Calculations on ZrSc₂Ag₂O₆ (space group C2/m) with r2SCAN yield a computed minimum vertical gap between the valence and conduction bands of 2.90 eV.
Calculations on BaCuP (space group P213) with HSE06 yield a computed minimum vertical gap between the valence and conduction bands of 1.73 eV.
With HSE06, we obtain for NaAlTe2 (space group I4/mcm) a computed minimum vertical gap between the valence and conduction bands of 2.06 eV and a computed band-gap energy (incl. SOC) of 1.96 eV.
With HSE06, we obtain for Cs3LaF6 (space group Ia-3) a computed minimum vertical gap between the valence and conduction bands of 7.25 eV.